Simulation summary

Task: estimate the HSE06 ΔSCF on r2SCAN geometries result for an O atom (neighbours Ga at 1.86 Å (which has 5 O), Ga at 1.87 Å (3 O), Zn at 1.95 Å (5 O); 3.23 Å from the defect) at an O vacancy (charge 0; the missing O was bonded to 1 In, 2 Ga and 1 Zn; nearest metals Ga at 1.5 Å, Zn at 1.7 Å, Ga at 2.4 Å, In at 2.5 Å and In at 3.5 Å) in a-InGaZnO₄ (cooling rate 270 K/ps) (remark: not checked against measurements; a learned potential made the glass).
Answer: ΔE_B(O 1s) with respect to the pristine-film O average 0.02 eV

Q: What does r2SCAN ΔSCF on r2SCAN+rVV10 geometries give for an O atom (in C3H11HfO6Ti; bonded to C and Ti; one of 2 alike) of the adsorbed product of the step Hf-O-H* + Ti(OMe)4 → Hf-O-Ti(OMe)3* + MeOH (earlier: HfCl4 binds at O-H and loses Cl as HCl, then H2O replaces the grafted group's Cl with OH, releasing HCl (three times)) on α-cristobalite SiO₂(101) surface with 4.9 single silanol groups per nm² (coverage 0.61 per nm²) (remark: not checked against measurements; the product may have lower forms)?
A: The core-level O 1s binding-energy shift (relative to O bonded to C and Ti in gaseous Ti(OMe)4) is 0.66 eV, the initial-state part of the O 1s shift (relative to O bonded to C and Ti in gaseous Ti(OMe)4) is 1.23 eV and the final-state (screening) part of the O 1s shift (relative to O bonded to C and Ti in gaseous Ti(OMe)4) is -0.57 eV.

Q: What does HSE06 ΔSCF on r2SCAN geometries give for Sn replacing Ga (Sn_Ga) in monoclinic gallia (charge +1, on the Ga site with 6 O at 1.94 to 2.07 Å, atom: O with 2 Ga at 1.86 to 1.98 Å and 1 Sn at 2.03 Å, 2.0 Å from the defect) (remark: such values missed their lab check)?
A: The O 1s binding energy shift with respect to the corresponding site in the pristine bulk is 0.76 eV and the O 1s core-level binding energy shift relative to the average over O sites in the perfect crystal is 0.53 eV.

Task: estimate the LAK ΔSCF on r2SCAN geometries result for an O atom (neighbours Zn at 2.00 Å (which has 5 O), Zn at 2.05 Å (4 O), In at 2.10 Å (5 O), In at 2.12 Å (5 O); H at 2.23 Å; 2.23 Å from the defect) at interstitial H (charge -1; as H on metal; nearest metals Ga at 1.6 Å, Zn at 1.9 Å, Zn at 2.3 Å, In at 3.0 Å and Zn at 3.2 Å) in amorphous In-Ga-Zn oxide (In:Ga:Zn = 1:1:2) (remark: not checked against measurements; a learned potential made the glass; usually not the lowest form at this charge; includes a lasting rearrangement of the glass; without the cell's charged background, about 0.2 eV higher per unit of positive charge).
Answer: ΔE_B(O 1s) with respect to the pristine-film O average -0.12 eV

Q: What does HSE06 ΔSCF on r2SCAN geometries give for an O atom (neighbours Zn at 1.95 Å (which has 4 O), Zn at 2.01 Å (4 O), Zn at 2.01 Å (4 O), In at 2.19 Å (5 O)) in non-crystalline In-Zn oxide of metal composition In:Zn = 1:5 (defect-free, quenched sample 2) (remark: not checked against measurements; a learned potential made the glass)?
A: The ΔE_B(O 1s) with respect to the pristine-film O average is 0.08 eV.

Q: What does PBEsol ΔSCF on HSE06 geometries give for an O atom (bonded to 2 Si at 1.61 to 1.62 Å with an angle of 129°; 4.8 Å from the defect's centre; 6.1 Å into the amorphous SiO2 from the interface) at interstitial H (charge -1; 5.2 Å into the amorphous SiO2 from the interface) in a stack of monoclinic HfO2(001) on amorphous SiO2 (remark: atoms' shifts narrowly missed their lab check; one small model of the interface; includes this model's interface dipole)?
A: The O 1s binding energy shift with respect to the average peak position within the monoclinic HfO₂ without the defect is 1.08 eV, the O 1s binding energy shift due to initial-state effects, taking as reference the mean line inside the defect-free monoclinic HfO₂ layer is -0.63 eV and the total minus initial-state O 1s binding-energy shift, both referenced to the average inside monoclinic HfO₂ without the defect is 1.71 eV.

Task: estimate the LAK ΔSCF on r2SCAN geometries result for an O atom (neighbours Ga at 1.82 Å (which has 4 O), In at 2.19 Å (6 O), In at 2.34 Å (6 O), In at 2.35 Å (5 O)) in a-In–Ga–Zn–O with cation ratio In:Ga:Zn = 2:1:1 (defect-free, quenched sample 4) (remark: not checked against measurements; a learned potential made the glass).
Answer: ΔE_B(O 1s) with respect to the pristine-film O average -0.17 eV

Task: estimate the PBEsol ΔSCF on r2SCAN geometries result for the Ga-vacancy pair (Ga_Al–V_Al) in α-aluminium oxide (charge -3, atom: O with 3 Al at 1.76 to 1.85 Å, 2.1 Å from the defect) (remark: such values missed their lab check).
Answer: binding-energy shift of the O 1s photoemission peak from its position in the defect-free material -1.97 eV

Q: What does r2SCAN ΔSCF on HSE06 geometries give for an O atom (bonded to 2 Zn at 1.90 to 2.15 Å, 1 Ga at 2.04 Å and 1 In at 2.07 Å; 6.4 Å into the amorphous In3GaZn2O8 from the interface) in a stack of a-HfO₂-coated a-In₃GaZn₂O₈ (remark: atoms' shifts narrowly missed their lab check; one small model of the interface)?
A: The O 1s binding energy shift relative to the average inside the amorphous In₃GaZn₂O₈ is -0.37 eV.

Q: What does HSE06 ΔSCF give for an O atom (bonded to 4 La at 2.32 to 2.63 Å; 5.8 Å into the amorphous La2O3 from the interface) in a stack of amorphous La2O3 on amorphous HfO2 (remark: atoms' shifts narrowly missed their lab check; one small model of the interface)?
A: The O 1s binding energy shift relative to the average inside the amorphous La₂O₃ is 0.09 eV.

Task: estimate the LAK ΔSCF on r2SCAN geometries result for an O atom (neighbours Zn at 1.89 Å (which has 4 O), In at 2.06 Å (5 O), In at 2.14 Å (5 O), In at 2.52 Å (6 O); 3.4 Å from the defect) at an O vacancy (charge 0; the missing O was bonded to 2 In, 1 Ga and 1 Zn; nearest metals In at 1.5 Å, In at 1.7 Å, Ga at 2.3 Å, Zn at 2.9 Å and Ga at 3.4 Å) in a-In–Ga–Zn–O with cation ratio In:Ga:Zn = 3:1:2 (remark: not checked against measurements; a learned potential made the glass; includes a lasting rearrangement of the glass).
Answer: ΔE_B(O 1s) with respect to the pristine-film O average -0.25 eV

Task: estimate the r2SCAN ΔSCF on HSE06 geometries result for an O atom (bonded to 2 Si at 1.64 to 1.71 Å with an angle of 134°; 2.8 Å from the defect's centre; 2.1 Å into the Si from the interface) at a regular Si-Si bond with added H (charge +1; 1.9 Å into the Si from the interface) in a stack of SiO₂/Si(001) (model 2) (remark: atoms' shifts narrowly missed their lab check; one small model of the interface).
Answer: O 1s chemical shift relative to the same atom in the absence of the defect 0.72 eV

Q: What does HSE06 ΔSCF give for an O atom (bonded to 1 Ga at 1.82 Å, 1 Al at 1.82 Å and 1 In at 2.15 Å; 2.6 Å from the defect's centre; 0.2 Å into the amorphous Al2O3 from the interface) at an O vacancy with added N (charge -1; 2.6 Å into the amorphous Al2O3 from the interface) in a stack of a-Al₂O₃-coated a-InGaZnO₄ (remark: atoms' shifts narrowly missed their lab check; one small model of the interface; includes a wider rearrangement of the stack)?
A: The O 1s chemical shift relative to the same atom in the absence of the defect is -0.11 eV.

Task: estimate the r2SCAN ΔSCF result for the H-H pair (Hᵢ–Hᵢ) in alpha-tin(II) oxide (charge +2, atom: O with 1 H at 0.99 Å, 3 Sn at 2.21 to 2.72 Å and 1 O at 2.72 Å, 1.0 Å from the defect) (remark: such values missed their lab check).
Answer: binding-energy shift of the O 1s photoemission peak from its position in the defect-free material 1.88 eV, O 1s BE shift due to initial-state effects, relative to the perfect lattice 1.26 eV and ΔE_B(O 1s) due to final-state effects (vs. the pristine host) 0.62 eV

Q: What does PBEsol ΔSCF on r2SCAN+rVV10 geometries give for an O atom (bonded to C, and to Rh of the surface) of intact adsorbed CF3COOH on bare Rh(111) (coverage 1.01 per nm²) (remark: not checked against measurements)?
A: The O 1s binding energy shift relative to O bonded to C in gas-phase CF₃COOH (work function of the adsorbate-free surface added) is -3.78 eV.

Q: What does PBEsol ΔSCF on HSE06 geometries give for an O atom (bonded to 2 Si at 1.62 Å with an angle of 152°; 3.3 Å from the defect's centre; 1.0 Å into the amorphous SiO2 from the Si/SiO2 interface at the channel's upper face) at a Si dangling bond (backed by three Si) (charge +1; 1.0 Å into the Si from the Si/SiO2 interface at the channel's upper face) in a stack of Al-doped HfO₂/SiO₂ gate stack on Si(001) (remark: atoms' shifts narrowly missed their lab check; one small model of the interface)?
A: The O 1s chemical shift relative to the same atom in the absence of the defect is -0.03 eV, the initial-state term of ΔE_B(O 1s) relative to the same atom in the defect-free model is 0.31 eV and the final-state relaxation contribution to the O 1s BE shift vs. the same atom with no defect is -0.34 eV.

Q: What does PBEsol ΔSCF on r2SCAN+rVV10 geometries give for an O atom (bonded to H and O) of intact adsorbed H2O2 on clean Si(100)-p(2×2) with buckled dimers (coverage 0.85 per nm²) (remark: not checked against measurements; at best metastable, as a reacted form is lower; less sure, as electrons probably drifted into a level that the hole pulls down)?
A: The ΔBE(O 1s) vs. O bonded to H and O in H₂O₂(g) is -3.77 eV.

Task: estimate the PBEsol ΔSCF on HSE06 geometries result for an O atom (bonded to 2 In at 2.03 to 2.21 Å and 1 Hf at 2.04 Å; 1.0 Å into the amorphous In2O3 from the interface) in a stack of amorphous HfO2 on amorphous In2O3 (remark: atoms' shifts narrowly missed their lab check; one small model of the interface).
Answer: O 1s binding energy shift relative to the average inside the amorphous In₂O₃ -0.17 eV, O 1s binding-energy shift in the initial-state approximation, referenced to the mean line inside the amorphous In₂O₃ layer -0.36 eV and O 1s final-state shift vs. the mean BE inside the a-In₂O₃ layer 0.19 eV

Q: What does r2SCAN ΔSCF give for the W-O pair (W_In–Oᵢ) in c-indium sesquioxide (charge +1, on the In site with 6 O at 2.13 to 2.23 Å, atom: O with 1 W at 1.84 Å, 2 In at 2.20 to 2.32 Å and 2 O at 2.32 to 2.39 Å, part of the defect) (remark: such values missed their lab check)?
A: The binding-energy shift of the O 1s photoemission peak from its position in the defect-free material is 0.31 eV, the O 1s BE shift due to initial-state effects, relative to the perfect lattice is 0.45 eV and the ΔE_B(O 1s) due to final-state effects (vs. the pristine host) is -0.14 eV.

Task: estimate the PBEsol ΔSCF on r2SCAN geometries result for the Cl-Ge pair (Cl_O–Ge_Zr) in baddeleyite (zirconium oxide) (charge +1, on the O site with 3 Zr at 2.05 to 2.16 Å, atom: O with 1 Ge at 1.83 Å and 3 Zr at 2.13 to 2.30 Å, 1.8 Å from the defect) (remark: such values missed their lab check).
Answer: O 1s binding energy shift with respect to the corresponding site in the pristine bulk 0.92 eV and O 1s core-level binding energy shift relative to the average over O sites in the perfect crystal 1.14 eV

Task: estimate the PBEsol ΔSCF on r2SCAN+rVV10 geometries result for an O atom (in ClHHfO; bonded to H and Hf, and to Hf of the surface) of the adsorbed product of the step (O)2HfCl2* + H2O → (O)2HfCl(OH)* + HCl (earlier: HfCl4 binds at O-H and loses Cl as HCl, then the grafted group loses Cl as HCl to another O-H) on hydroxylated monoclinic HfO2(-111), with 2.3 terminal OH and 2.3 bridging OH per nm² (coverage 0.76 per nm²) (remark: not checked against measurements; the product may have lower forms).
Answer: ΔE_B(O 1s) relative to O bound to 2 H in H₂O(g) -2.51 eV

Task: estimate the r2SCAN ΔSCF result for an O atom (of a hydroxyl; neighbours In at 2.11 Å (which has 4 O), In at 2.18 Å (6 O); H at 0.992 Å; 0.99 Å from the defect) at an O vacancy holding two H (charge +2; as one H on metal and a hydroxyl; the missing O was bonded to 2 In and 2 Zn; nearest metals Zn at 1.9 Å, In at 2.0 Å, In at 2.3 Å, Zn at 3.0 Å and Zn at 3.5 Å) in amorphous In-Zn oxide (In:Zn = 1:2) (remark: a learned potential made the glass; without the cell's charged background, about 0.2 eV higher per unit of positive charge).
Answer: ΔE_B(O 1s) with respect to the pristine-film O average 1.11 eV

Task: estimate the HSE06 ΔSCF on r2SCAN geometries result for an O atom (neighbours Ga at 1.83 Å (which has 4 O), Ga at 2.01 Å (5 O), In at 2.24 Å (5 O); 3.27 Å from the defect) at an O vacancy (charge 0; the missing O was bonded to 2 In and 2 Ga; nearest metals In at 2.0 Å, In at 2.0 Å, Ga at 2.1 Å, Ga at 2.5 Å and Ga at 3.1 Å) in non-crystalline In-Ga oxide of metal composition In:Ga = 1:5 (remark: not checked against measurements; a learned potential made the glass).
Answer: ΔE_B(O 1s) with respect to the pristine-film O average -0.65 eV

Task: estimate the LAK ΔSCF on r2SCAN geometries result for an O atom (of a hydroxyl; neighbours Zn at 2.10 Å (which has 4 O), In at 2.17 Å (5 O), In at 2.27 Å (5 O); H at 1.012 Å; 1.01 Å from the defect) at an O vacancy holding two H (charge +2; as one H on metal and a hydroxyl; the missing O was bonded to 3 In and 1 Zn; nearest metals Zn at 1.9 Å, In at 2.1 Å, In at 2.2 Å, In at 2.4 Å and In at 3.6 Å) in a-In–Ga–Zn–O with cation ratio In:Ga:Zn = 4:1:1 (remark: a learned potential made the glass; without the cell's charged background, about 0.2 eV higher per unit of positive charge).
Answer: ΔE_B(O 1s) with respect to the pristine-film O average 1.38 eV

Task: estimate the HSE06 ΔSCF result for an O atom (bonded to 1 C at 1.46 Å and 1 Si at 1.63 Å with an angle of 128°; 0.7 Å into the amorphous SiO2 from the interface at the C face (000-1) of 4H-SiC) in a stack of SiO₂/4H-SiC (polar faces, model 2) (remark: atoms' shifts narrowly missed their lab check; one small model of the interface).
Answer: O 1s binding energy shift relative to the average inside the amorphous SiO₂ -0.36 eV

Q: What does RPBE ΔSCF on r2SCAN+rVV10 geometries give for an O atom (bonded to C, and to Si of the surface) of intact adsorbed COS on clean CoSi₂(111) surface with Si–Co–Si trilayer termination (coverage 0.91 per nm²) (remark: not checked against measurements; at best metastable, as a reacted form is lower)?
A: The O 1s binding energy shift relative to O bonded to C in gas-phase COS (work function of the adsorbate-free surface added) is -3.64 eV.

Task: estimate the r2SCAN ΔSCF result for an O atom (neighbours Ga at 1.81 Å (which has 4 O), Ga at 1.86 Å (4 O), In at 2.15 Å (6 O); 3.2 Å from the defect) at an O vacancy holding one H (charge +1; as H on metal; the missing O was bonded to 1 In and 2 Ga; nearest metals Ga at 1.7 Å, In at 2.2 Å, Ga at 2.8 Å, In at 3.4 Å and Ga at 3.6 Å) in non-crystalline In-Ga oxide of metal composition In:Ga = 1:1 (remark: not checked against measurements; a learned potential made the glass; includes a lasting rearrangement of the glass; without the cell's charged background, about 0.2 eV higher per unit of positive charge).
Answer: ΔE_B(O 1s) with respect to the pristine-film O average 0.57 eV

Task: estimate the HSE06 ΔSCF on r2SCAN geometries result for an O atom (neighbours Ga at 1.81 Å (which has 4 O), Ga at 1.83 Å (4 O), In at 2.41 Å (5 O); 3.91 Å from the defect) at an O vacancy holding two H (charge 0; as two H on metals; the missing O was bonded to 2 In, 1 Ga and 1 Zn; nearest metals In at 1.8 Å, Ga at 2.1 Å, Zn at 2.4 Å, In at 2.4 Å and In at 3.4 Å) in amorphous In-Ga-Zn oxide (In:Ga:Zn = 2:3:1) (remark: not checked against measurements; a learned potential made the glass).
Answer: ΔE_B(O 1s) with respect to the pristine-film O average 0.04 eV

Q: What does HSE06 ΔSCF give for an O atom (bonded to 1 H at 0.98 Å and 1 Ge at 1.73 Å with an angle of 116°; 1.9 Å into the amorphous GeO2 from the interface) in a stack of GeO2 on Ge(110) (remark: atoms' shifts narrowly missed their lab check; one small model of the interface)?
A: The O 1s binding energy shift relative to the average inside the amorphous GeO₂ is -0.33 eV.

Task: estimate the r2SCAN ΔSCF on HSE06 geometries result for an O atom (bonded to 3 Hf at 1.97 to 2.26 Å; 5.7 Å into the amorphous HfO2 from the interface) in a stack of a-HfO₂-coated a-InGaZnO₄ (remark: atoms' shifts narrowly missed their lab check; one small model of the interface; the band offset between the layers probably has the wrong sign).
Answer: O 1s binding energy shift relative to the average inside the amorphous InGaZnO₄ -1.04 eV

Q: What does HSE06 ΔSCF on r2SCAN+rVV10 geometries give for an O atom (bonded to 3 Ga of the surface) of reacted O3 (split into O2 (on As and Ga) and O (on Ga)) on bare GaAs(110) (coverage 0.74 per nm²) (remark: not checked against measurements; other products may be lower)?
A: The ΔE_B(O 1s) relative to O-bound O in O₃ gas is -6.35 eV.

Q: What does r2SCAN ΔSCF give for an O atom (neighbours Ga at 1.88 Å (which has 4 O), Zn at 2.03 Å (3 O), Zn at 2.06 Å (4 O), Zn at 2.34 Å (5 O); 2.49 Å from the defect) at an O vacancy holding one H (charge +1; as H on metal; the missing O was bonded to 1 Ga and 3 Zn; nearest metals Zn at 1.7 Å, Zn at 1.9 Å, Zn at 2.2 Å, Ga at 2.9 Å and Zn at 2.9 Å) in amorphous In-Ga-Zn oxide (In:Ga:Zn = 1:3:6) (remark: not checked against measurements; a learned potential made the glass; without the cell's charged background, about 0.2 eV higher per unit of positive charge)?
A: The ΔE_B(O 1s) with respect to the pristine-film O average is 0.40 eV.